HfZrTaNb2N5 (Imm2) by SevenNet-0 (machine-learned potential) → formation energy -1.28 eV per atom
BiSbTe3 (R3m, no. 160), 2D slab, 1 layer by DFT-PBEsol → electron affinity 4.33 eV
intermetallic CoNiCu (Imm2, no. 44) by DFT-PBEsol → volume 10.8 Å³ per atom
indium aluminum oxide (In3AlO6) (R3, no. 146), Pb_Al defect, 1 in 4 by DFT-PBE → theoretical widest gap near the Fermi level 0.762 eV, theoretical gap between filled and empty levels 0.000 eV
platinum nickel silicide (Pt4Ni2Si3) (Amm2, no. 38) by PET-OMat-S (machine-learned potential) → shear modulus (Hill average) 53.86 GPa, Young's modulus (Hill average) 147.8 GPa, highest zone-centre vibration of the computed cell 403.3 cm⁻¹
Ta, (111)-cut slab, about 13 Å thick by DFT-PBEsol → lattice constant a 4.642 Å, mean distance to the nearest neighbour 2.737 Å, height between the outermost atoms 11.75 Å
SrCu2Ge2 (I4/mmm), neutral Ge vacancy, 25-atom cell, from the pure elements by DFT (LDA) (remark: doubtful: it includes the strain energy of another functional's geometry) → formation energy 2.31 eV
scandium nitride (ScN) (I4/mmm, no. 139), neutral V_N defect, under -3% of biaxial strain in the (001) plane, 32-atom cell by PBE+rVV10L → theoretical gap between filled and empty levels 0.000 eV
indium gallium selenide (InGaSe3) (R3c, no. 161), (11-20) surface plane, 3.4 Å film by PET-OMat-S (machine-learned potential) → surface energy 0.29 J/m²
2H-CuGaO2 (P63/mmc, no. 194), (11-20) surface plane, 7.6 Å film by DFT-PBE → surface energy 0.90 J/m²
stishovite (SiO2) (P42/mnm), (001) surface, 5.4 Å film by DFT-PBEsol → ionization potential 7.95 eV [experimental value: SiO2 (amorphous): ionisation energy 9.4 eV]
Lu4P2S3 (P-6m2), Si substituting for P (site 2 of 2), 1 in 6 by DFT-PBE (remark: doubtful) → net spin moment of the cell 0.407 μB, largest spin moment on one atom 0.060 μB
In2GaAlSb2As2 (Pmm2, no. 25) by PET-OMat-S (machine-learned potential) → volume 29.8 Å³ per atom
LiAg3C2O6 (P1, no. 1) by DFT-PBE (remark: doubtful: it includes the strain energy of another functional's geometry) → formation energy -0.99 eV per atom
t-Te, (0001) surface plane, 4.0 Å film by DFT-PBEsol → mean distance to the nearest neighbour 2.588 Å, distance between the film's outermost nuclei 1.572 Å, shortest distance between two atoms 2.588 Å
hafnium zirconium nitride (HfZrN) (Pmn21, no. 31), (100) surface plane, 6.6 Å film by DFT-PBE → theoretical band gap 0.00 eV
titanium silicide (TiSi), (001)-cut slab, about 10 Å thick, with V for the outermost Si by DFT (LDA) → net magnetic moment 0.07 μB per atom
manganese germanide (Mn3Ge) (Pm-3m, no. 221), (111) surface plane, 8.3 Å film by DFT-PBEsol → surface energy 2.15 J/m²
yttrium lutetium oxide (YLuO3) (P3m1, no. 156), (11-20) surface plane, 7.2 Å film by SevenNet-0 (machine-learned potential) → surface energy 1.37 J/m²
In2Ga2STe3 (P3m1), Pb substituting for In (next to 1 In and 3 Te), 1 in 8 by rev-vdW-DF2 (remark: doubtful: the moment doesn't fit the electron count, so bands are partly filled on this k-mesh) → net spin moment of the cell 0.557 μB, largest spin moment on one atom 0.100 μB
BiSb3Te6 (Cm, no. 8), 2D slab, 2 layers by PBE+D3(BJ) → electron affinity 4.17 eV
Mg3ZnS4 (P4/mmm), (110) surface, 10.2 Å film by RPBE → ionization potential 5.05 eV
NbP (I41md) by DFT-PBEsol → volume 15.5 Å³ per atom
Cd2SSe (P3m1), (11-20) surface, 4.2 Å film by DFT-PBEsol → ionization potential 6.00 eV